HSE06 hybrid DFT gives B on N's site in BN (F-43m) (charge 0, spin 1, about Cs symmetry, nucleus: N with 4 B at 1.55 to 1.58 Å, 2.6 Å from the atom with the most spin, mean of 2 alike) (remark: the ground state is unsure) an isotropic ¹⁴N hfcc of 3.99 MHz, a dipolar hyperfine coupling T of ¹⁴N (A∥ = A$_{iso}$ + 2T) of 1.49 MHz, an e²Qq/h (¹⁴N) of -0.25 MHz, a quadrupole asymmetry parameter of 0.54, a Voronoi atomic spin population ρ of 0.046 electrons and a s-orbital spin population in the atom's PAW sphere of 0.003 electrons.

optB88-vdW on rev-vdW-DF2 geometries predicts that an ordered monolayer of the thiol C8H18S (R-SH → RS* + ½ H2, R = octyl) on bare NiAl(110) (3.46 molecules per nm², 2 per cell) (remark: not checked against measurements) has a monolayer formation energy per molecule from the uncoated substrate and the vapor (negative values favorable) of -2.02 eV.

DFT (PBEsol) gives Cu_Si at the (103)[010] symmetric tilt grain boundary in C11b MoSi$_{2}$ (0.99 nm² per solute atom) (remark: not checked against measurements) a segregation energy at the most stable site, relative to a substitutional site in bulk MoSi$_{2}$ (negative = favorable segregation) of -1.07 eV.

HSE06 hybrid DFT gives a Cd–Fe defect pair (CdGa–FeGa) in wurtzite GaN (charge 0, spin 2, about C1 symmetry, nucleus: Fe with 4 N at 1.85 to 1.96 Å, part of the defect and with the most spin) (remark: transition-metal guests' couplings missed their lab check; the orbital term is left out, and may be large) a ⁵⁷Fe hyperfine principal value of smallest magnitude of -11.3 MHz, a principal value of A(⁵⁷Fe) with the middle absolute value of -15.5 MHz, a largest-magnitude principal value of the ⁵⁷Fe hyperfine tensor of -17.4 MHz and a core-polarization contribution to the ⁵⁷Fe isotropic hyperfine coupling constant of -31.3 MHz.

HSE06 ΔSCF on r²SCAN+rVV10 geometries predicts that a C atom (in C5H5; bonded to H and 2 C, and to Si of the surface; one of 2 alike) of the adsorbed product of the step MgCp2 → Mg(C5H5)* + C5H5* on bare Si(100), with buckled dimers (p(2×2)) (coverage 0.85 per nm²) (remark: not checked against measurements; the product may have lower forms; less sure, as electrons probably drifted into a level that the hole pulls down) has a C 1s core-level shift (CLS) referenced to the C atom with H, 2 C and Mg neighbors in an isolated MgCp2 molecule of 0.10 eV.

transition-state theory on HSE06-D3(BJ)//r²SCAN+rVV10 gives the reaction SiCl3* → SiCl2* + Cl* (further dissociation; following Si2Cl6 → SiCl3* + SiCl3*; the grafted Si is bonded to one O of the surface; SiCl3 = trichlorosilyl) on bare (10$\bar{1}$0) surface of wurtzite ZnO (1.34 nm² surface cell) (remark: not checked against measurements) a log10 k (k in s⁻¹) at 100 °C of 6.4, a log10 k (k in s⁻¹) at 200 °C of 7.7, a log10 k (k in s⁻¹) at 300 °C of 8.5 and a log10 k (k in s⁻¹) at 400 °C of 9.1.

r²SCAN+rVV10 predicts that single-layer AlInS$_{2}$Se with the α-In$_{2}$Se$_{3}$ structure, layer sequence S–Al–Se–In–S from the bottom (relative to the polar form with its fourfold metal at the bottom, polarity-reversed form, own relaxed lattice) (remark: not checked against measurements) has a total-energy difference E − E(polar) of 126.49 meV per 5-atom cell.

HSE06 hybrid DFT gives a N substitutional on O (NO) in rock-salt MgO (total magnetization (μB): 1 for q = +2, 2 for q = +1) (remark: one charge is never the lowest (negative U); a lower electronic state was found; the carrier changes its orbital on the way; one vibration describes it poorly; from an extrapolated curve; such barriers missed their lab check, and real ones can be far lower) a classical hole-capture energy barrier from the crossing of the configuration-coordinate curves, initial charge +1 of 1.09 eV.

DD-RSH-CAM gives a Pt substitutional on Al (PtAl) in AlSb (F$\bar{4}$3m, No. 216) (remark: a charge may not be stable) a lower end of the stable charge-state range of -3 e.

RPBE//rev-vdW-DF2 gives adsorbed acetylacetonate decomposing to CH$_{3}$C(O)CHC(CH$_{2}$)O* + H* on an Al/Ru-terminated RuAl(110) slab (acac: acetylacetonate) (remark: not checked against measurements) a reaction energy for separately adsorbed reactants and products of -0.02 eV.

harmonic transition-state theory on rev-vdW-DF2 predicts that bond scission in MoO$_{2}$Cl$_{2}$* yielding MoOCl$_{2}$* + O* on Si-terminated Mo$_{3}$Si(110) after adsorption of an additional 8.9 Si atoms nm⁻² (surface cell area 1.35 nm²) (remark: this method missed its lab check on clean surfaces' barriers; an adsorbed state may be short-lived; may be too fast, as any rise to the separated fragments isn't counted) has a 200 °C forward rate constant, log10(k/s⁻¹) of 8.0, a 300 °C forward rate constant, log10(k/s⁻¹) of 8.8 and a 400 °C forward rate constant, log10(k/s⁻¹) of 9.4.

r2SCAN meta-GGA gives a Zn atom (bonded to 4 O at 1.90 to 2.03 Å) (the 3rd highest in coupling of 4 such) in a-InZnO (In:Zn = 1:3) (defect-free, melt-quenched sample 5) (remark: such values missed their lab check; a learned potential made the glass; the sign means little, as η is near 1) an electric quadrupole interaction constant C_Q(⁶⁷Zn) of -22.3 MHz and a η (EFG) of 0.95.